Crystal & System & Method & Remark & Result \\
\hline
phosphorus-doped oxide (PSG) with 1 P per 8 Si (Si$_{32}$P$_4$O$_{74}$ cell) & one N2 molecule & r2SCAN on r2SCAN+rVV10 geometries & not checked against measurements; the glass is a bond-switching model & median over 5 cells of the minimum solution energy (relative to the free gas, negative if bound) -0.04 eV \\
porous organosilicate glass (SiCOH) with a CH3:Si ratio of 2:3 (Si$_{27}$C$_{18}$O$_{45}$H$_{54}$ model) & one Kr atom & r2SCAN on r2SCAN+rVV10 geometries & not checked against measurements; the glass is a bond-switching model & median over 5 cells of the minimum solution energy (relative to the free gas, negative if bound) -0.07 eV \\
trigonally bonded (sp²) a-BN & one Cl2 molecule & r2SCAN on r2SCAN+rVV10 geometries & not checked against measurements; the glass is a bond-switching model; for the intact gas, which may also react with the glass & median over 5 cells of the minimum solution energy (relative to the free gas, negative if bound) -0.03 eV \\
amorphous phase of TiO$_2$ & one H2O molecule & r2SCAN on r2SCAN+rVV10 geometries & not checked against measurements; a learned potential made the glass; for the intact gas, which may also react with the glass & median over 5 cells of the minimum solution energy (relative to the free gas, negative if bound) -0.51 eV \\
densified a-SiO$_2$ & one HF molecule & r2SCAN+rVV10 & not checked against measurements; the glass is a bond-switching model & median over 5 cells of the minimum solution energy (relative to the free gas, negative if bound) -0.49 eV; energy of solution from the free gas into the most stable site, zero-point energy included (negative if bound, median of 5 simulation cells) -0.41 eV \\
non-crystalline SiOCN with 11 atom % H (represented by Si$_{40}$O$_{40}$N$_{18}$C$_{10}$H$_{14}$) & one N2 molecule & rev-vdW-DF2 on r2SCAN+rVV10 geometries & not checked against measurements; the glass is a bond-switching model; for the intact gas, which may also react with the glass & median over 5 cells of the minimum solution energy (relative to the free gas, negative if bound) -0.29 eV \\
amorphous phase of InGaZnO$_4$ & one He atom & PBE0-D3(BJ) on r2SCAN+rVV10 geometries & not checked against measurements; a learned potential made the glass & median over 5 cells of the minimum solution energy (relative to the free gas, negative if bound) 0.32 eV \\
amorphous fluorinated silicon oxide (SiOF) with 7 at.% fluorine (simulation cell Si$_{36}$F$_8$O$_{68}$) & one He atom & PBE0-D3(BJ) on r2SCAN+rVV10 geometries & not checked against measurements; the glass is a bond-switching model & median over 5 cells of the minimum solution energy (relative to the free gas, negative if bound) -0.05 eV \\
H-free amorphous silicon oxycarbide with 9 at.% C (Si$_{42}$C$_{10}$O$_{64}$ model) & one Kr atom & PBE0-D3(BJ) on r2SCAN+rVV10 geometries & not checked against measurements; the glass is a bond-switching model & median over 5 cells of the minimum solution energy (relative to the free gas, negative if bound) -0.35 eV \\
non-crystalline SiBCN with 8 atom % H (represented by Si$_{28}$B$_{24}$N$_{54}$C$_8$H$_{10}$) & one CH4 molecule & PBE0-D3(BJ) on r2SCAN+rVV10 geometries & not checked against measurements; the glass is a bond-switching model; for the intact gas, which may also react with the glass; in some cells counted from a lower form of the glass & median over 5 cells of the minimum solution energy (relative to the free gas, negative if bound) -0.41 eV \\
hydrogenated amorphous silicon carbon nitride (SiCN:H) with 39 at.% H (model composition Si$_{36}$N$_{22}$C$_{28}$H$_{54}$) & one Ne atom & r2SCAN+rVV10 & not checked against measurements; the glass is a bond-switching model & median over 5 cells of the minimum solution energy (relative to the free gas, negative if bound) -0.13 eV; energy of solution from the free gas into the most stable site, zero-point energy included (negative if bound, median of 5 simulation cells) -0.12 eV \\
amorphous phase of HfO$_2$ & one Ar atom & PBE0-D3(BJ) on r2SCAN+rVV10 geometries & not checked against measurements; a learned potential made the glass & median over 5 cells of the minimum solution energy (relative to the free gas, negative if bound) 1.65 eV \\
OSG (SiCOH) with a Si-CH$_2$-Si to Si-O-Si ratio of 1:3 (Si$_{32}$C$_{16}$O$_{48}$H$_{32}$ cell) & one Ar atom & rev-vdW-DF2 on r2SCAN+rVV10 geometries & not checked against measurements; the glass is a bond-switching model & median over 5 cells of the minimum solution energy (relative to the free gas, negative if bound) -0.23 eV \\
a-C:H network whose H atomic fraction is 36% (represented by C$_{96}$H$_{54}$) & one Xe atom & r2SCAN on r2SCAN+rVV10 geometries & not checked against measurements; the glass is a bond-switching model & median over 5 cells of the minimum solution energy (relative to the free gas, negative if bound) 0.21 eV \\
amorphous phase of AlN & one He atom & r2SCAN+rVV10 & not checked against measurements; a learned potential made the glass & median over 5 cells of the minimum solution energy (relative to the free gas, negative if bound) 0.55 eV; energy of solution from the free gas into the most stable site, zero-point energy included (negative if bound, median of 5 simulation cells) 0.62 eV \\
amorphous phase of Ta$_3$N$_5$ & one H2O molecule & r2SCAN+rVV10 & not checked against measurements; a learned potential made the glass; for the intact gas, which may also react with the glass & median over 5 cells of the minimum solution energy (relative to the free gas, negative if bound) -0.64 eV; energy of solution from the free gas into the most stable site, zero-point energy included (negative if bound, median of 5 simulation cells) -0.54 eV \\
hydrogenated amorphous silicon nitride (SiN:H) with 20% H (modelled as Si44N62H26) & one H2O molecule & r2SCAN+rVV10 & not checked against measurements; the glass is a bond-switching model; for the intact gas, which may also react with the glass & median over 5 cells of the minimum solution energy (relative to the free gas, negative if bound) -0.71 eV; energy of solution from the free gas into the most stable site, zero-point energy included (negative if bound, median of 5 simulation cells) -0.63 eV \\
BPSG dielectric containing three boron and two phosphorus atoms per 14 silicon atoms (represented by Si$_{28}$B$_6$P$_4$O$_{75}$) & one Cl2 molecule & r2SCAN on r2SCAN+rVV10 geometries & not checked against measurements; the glass is a bond-switching model & median over 5 cells of the minimum solution energy (relative to the free gas, negative if bound) -0.02 eV \\
hydrogenated amorphous silicon, with 10% H (modelled as H12Si108) & one H2 molecule & r2SCAN on r2SCAN+rVV10 geometries & not checked against measurements; a learned potential made the glass & median over 5 cells of the minimum solution energy (relative to the free gas, negative if bound) 0.09 eV \\
hydrogenated amorphous silicon carbon nitride (SiCN:H) with 21 at.% H (model composition Si$_{46}$N$_{32}$C$_{26}$H$_{28}$) & one He atom & r2SCAN on r2SCAN+rVV10 geometries & not checked against measurements; the glass is a bond-switching model & median over 5 cells of the minimum solution energy (relative to the free gas, negative if bound) 0.02 eV \\
amorphous phase of Al$_2$O$_3$ & one Kr atom & rev-vdW-DF2 on r2SCAN+rVV10 geometries & not checked against measurements; a learned potential made the glass & median over 5 cells of the minimum solution energy (relative to the free gas, negative if bound) 1.71 eV \\
low-k organosilicate glass (SiCOH) with a 1:1 CH3:Si ratio (Si$_{22}$C$_{22}$O$_{33}$H$_{66}$ supercell) & one H2 molecule & rev-vdW-DF2 on r2SCAN+rVV10 geometries & not checked against measurements; the glass is a bond-switching model & median over 5 cells of the minimum solution energy (relative to the free gas, negative if bound) -0.12 eV \\
amorphous phase of Si$_4$O$_5$N$_2$ & one triplet O2 molecule & r2SCAN+rVV10 & not checked against measurements; a learned potential made the glass; the search can miss sites where the gas takes an electron or reacts & median over 5 cells of the minimum solution energy (relative to the free gas, negative if bound) -0.25 eV; energy of solution from the free gas into the most stable site, zero-point energy included (negative if bound, median of 5 simulation cells) -0.22 eV \\
methyl-terminated OSG (SiCOH) with Me/Si ≈ 0.33 (Si$_{30}$C$_{10}$O$_{55}$H$_{30}$ cell) & one H2O molecule & rev-vdW-DF2 on r2SCAN+rVV10 geometries & not checked against measurements; the glass is a bond-switching model & median over 5 cells of the minimum solution energy (relative to the free gas, negative if bound) -0.45 eV \\